Formula, System, Method, Hole mass (harmonic mean over directions) [m_e]
famatinite Ga3AlAs4, +2% uniaxial strain along [100], rev-vdW-DF2, 0.092